Calculated properties

Al2 As5 Ga1 In1 Sb1 (Cm) by PBE+D3 (remark: doubtful: the cell and its end members may not have kept one structure) → energy of mixing from In2GaAl2As5 and Sb2GaAl2As5 in the Cm structure 23.89 meV/atom